{"formula": "amorphous InGaZnO4 with 6.9 OH/nm²", "case": "band of the bend of OH bonded to Ga and In (mixed with the bend of NH bonded to C and Si; the lower in wavenumber of 2 such; one mode per cell) at the reacting site before the step O-SiH2(NHtBu)* + H2O → O-SiH2(OH)* + tBuNH2 (earlier: SiH2(NHtBu)2 binds at O-H and loses NHtBu as tBuNH2), 1.2 nm² supercell", "xc": "GGA-PBEsol", "remark": "not checked against measurements; one small patch, and a learned potential made the glass", "IR intensity per cell with the field normal to the surface [km/mol]": 53}
{"formula": "amorphous In-Zn oxide (In:Zn = 1:3)", "case": "O atom (bonded to 2 In and 2 Zn; 3.89 Å from the defect) at an O vacancy holding two H (charge +2; as one H on metal and a hydroxyl; the missing O was bonded to 4 Zn; nearest metals Zn at 1.9 Å, Zn at 1.9 Å, Zn at 2.1 Å, Zn at 3.2 Å and Zn at 3.4 Å)", "xc": "LAK on r²SCAN geometries", "remark": "such values missed their lab check; a learned potential made the glass", "NQCC C_Q for ¹⁷O [MHz]": 3.94}
{"formula": "hydroxylated (101) surface of α-cristobalite SiO2, 4.9 OH nm⁻², all single silanols", "case": "reaction O-H* + CoCl2(tmeda) → O-CoCl(tmeda)* + HCl (first ligand exchange; tmeda = tetramethylethylenediamine), surface cell area 1.63 nm²", "xc": "r²SCAN+rVV10", "remark": "not checked against measurements", "pre-reaction adsorption energy, negative when bound [eV]": -1.26, "ΔE_rxn from the separated reactants to the separated products [eV]": -0.06, "reaction energy at the most stable site found, from separated reactants to separated products [eV]": -0.21, "reaction energy to the adsorbed product state, referenced to the separated reactants, before desorption [eV]": -0.28, "energy required to desorb the gaseous product [eV]": 0.22}
{"formula": "InP", "sg": "F-43m", "case": "ordered alloy with Si on 1 of 8 P sites, neutral In8P7Si cell of symmetry F-43m, in shear on (111) along [11-2], other stresses relaxed", "xc": "r2SCAN meta-GGA", "strain energy at 1.4% shear strain [meV/atom]": 0.3, "strain energy at 3.5% shear strain [meV/atom]": 1.8, "strain energy at 7% shear strain [meV/atom]": 7.1, "strain energy at 10.5% shear strain [meV/atom]": 16.0, "strain energy at 14% shear strain [meV/atom]": 28.4, "strain energy at 17.5% shear strain [meV/atom]": 44.0}
{"formula": "interstitial Ru in amorphous La2O3", "case": "q = +4, midgap Fermi level, mean over the most stable site in each supercell", "xc": "DD-PBE0 on r²SCAN geometries", "remark": "not checked against measurements; a learned potential made the glass; the glass settled further in some cells", "incorporation energy relative to an isolated Ru atom [eV]": -4.26}
{"formula": "free-standing single-layer hexagonal BN", "case": "one impact of a neutral 35 eV Ar atom, incident along the normal, aimed at a point 0.1 Å from the middle of the widest gap between the top atoms, on a line that passes 1.35 Å from N at the top and 1.38 Å from B at the top, slab at 0 K, depths below the host's highest atom, negative above it", "xc": "r²SCAN molecular dynamics", "remark": "one trajectory, not a mean", "potential energy gained by the system at time 66.9 fs [eV]": 16.14, "potential energy gained by the system at time 92.5 fs [eV]": 16.50, "potential energy gained by the system at time 114.2 fs [eV]": 16.52, "potential energy gained by the system at time 154.6 fs [eV]": 14.61}
{"formula": "AlH(CH3)2* on Al/Co-terminated CoAl(110) precovered with 6.6 CO/nm²", "case": "0.91 nm² surface supercell", "xc": "rev-vdW-DF2", "remark": "this method missed its lab check on clean surfaces", "binding energy to the surface (negative if bound) [eV]": -1.97}
{"formula": "amorphous In-Ga-Zn oxide (In:Ga:Zn = 2:1:3)", "case": "O atom (neighbours Zn at 2.04 Å (which has 4 O), Ga at 2.06 Å (5 O), In at 2.08 Å (6 O), Zn at 2.13 Å (5 O)), defect-free, quenched sample 6, 1 eV broadening, energy scale calibrated to ZnO's measured peak", "xc": "r²SCAN with a full core hole", "remark": "such values missed their lab check; a learned potential made the glass", "O K-edge XANES onset energy at σ = 0.25 Mb [eV]": 531.71, "centre of gravity of the oxygen K-edge X-ray absorption spectrum over 528–548 eV [eV]": 538.25, "O K-edge XAS peak position (1st of 2 peaks) [eV]": 536.0, "hν at the 2nd of 2 O K-edge absorption maxima [eV]": 539.5}
{"formula": "bare MgO(100)", "case": "band of the Si-C stretch of CH3 bonded to Mg and Si (mixed with the symmetric Si-C stretch of CH3 bonded to Si; one mode per cell) at the reacting site after the step SiMe3(NMe2) → SiMe3* + NMe2*, 1.4 nm² supercell", "xc": "HSE06-D3(BJ)", "remark": "such values missed their lab check in r2SCAN+rVV10; the product may have lower forms", "harmonic wavenumber [1/cm]": 615}
{"formula": "solid Hf(C9H16NO2)2(NEt2)2 (C9H16NO2 has SMILES COCCCN=C(C)C=C(C)[O-])", "case": "molecular crystal, space group C2/c, 2 formula units per primitive cell, hypothetical packing copied from the Zr analogue", "xc": "PBE0-D4//rev-vdW-DF2", "remark": "the same calculation in rev-vdW-DF2 missed its lab check on differences between like compounds", "ΔE_sub (static, no vibrations) [kJ mol⁻¹]": 129.9, "enthalpy of sublimation at 298 K, estimated as the static sublimation energy minus 2RT [kJ mol⁻¹]": 124.9, "van der Waals (D4) contribution to the static-lattice sublimation energy [kJ mol⁻¹]": 157.3}
{"formula": "Ge on Si's site with added H near the interface of nitrided SiO2 on the polar faces of 4H-SiC", "case": "3.2 Å into the 4H-SiC from interface 1 (4H-SiC Si face (0001), SiO2 nitrided)", "xc": "HISS", "remark": "one site in one model; the same calculation in HSE06 missed its lab check", "(+1/-1) charge transition level above the VBM of 4H-SiC [eV]": 2.43}
{"formula": "wurtzite ZnO", "sg": "P63mc", "case": "Al on Zn's site next to Li on Zn's site, charge 0, Cs symmetry", "xc": "HSE06 at r²SCAN's lattice", "mean Al–O distance (defect Al to 4 O neighbours) [angstrom]": 1.788, "mean Li–O distance (defect Li to 3 O neighbours) [angstrom]": 1.948}
{"formula": "a-GaZnO (Ga:Zn = 1:1)", "case": "O atom (neighbours Ga at 1.82 Å (which has 4 O), Zn at 1.93 Å (4 O), Zn at 1.97 Å (3 O); 3.02 Å from the defect) at interstitial H (charge -1; as H on metal; nearest metals Zn at 1.6 Å, Zn at 1.8 Å, Ga at 2.8 Å, Zn at 2.9 Å and Zn at 2.9 Å)", "xc": "LAK on r²SCAN geometries", "remark": "such values missed their lab check; a learned potential made the glass; usually not the lowest form at this charge; the sign means little, as η is near 1", "NQCC C_Q for ¹⁷O [MHz]": 3.83, "ηQ": 0.99}
{"formula": "wurtzite GaN", "case": "iron–phosphorus defect pair (Fe_Ga–P_N), charge -1, spin 2, about Cs symmetry, nucleus: Ga with 4 N at 1.95 Å, 4.74 Å from the atom with the most spin", "xc": "HSE06 hybrid DFT", "remark": "the isotropic part lacks core polarization", "⁶⁹Ga A-tensor eigenvalue of least magnitude [MHz]": 10.2, "⁶⁹Ga A-tensor eigenvalue of intermediate magnitude [MHz]": 10.2, "largest-magnitude principal value of the ⁶⁹Ga hyperfine tensor [MHz]": 12.6}
{"formula": "intermediate in the aqueous cleavage of the Al-N bond of Al(OH)2(H2O)-NHAl(OH)2(H2O) (a cluster model of AlN) by H2O2 (keeping its O-O bond)", "case": "3 further explicit waters, etchant at 1 mol/L, a path on which the metal first binds the new group; at this point: with the bond whole and a new group other than water on the metal", "xc": "B3LYP-D4/C-PCM", "aluminum–nitrogen separation along the bond to the leaving group [angstrom]": 1.922}
{"formula": "the reaction (CH3)3CNH2* → CH3C(CH2)(CH3)NH2* + H* on Ru(0001) precovered with 1.9 (MeCp) per nm²", "case": "1.59 nm² cell", "xc": "harmonic transition-state theory on r²SCAN+rVV10//rev-vdW-DF2", "remark": "the same calculation in rev-vdW-DF2 missed its lab check on clean surfaces' barriers; any barrier to entering the layer is left out; may be too fast, as any rise to the separated fragments isn't counted", "decadic logarithm of the reactive sticking coefficient at 300 °C in the absence of blocking by the layer": 0.0}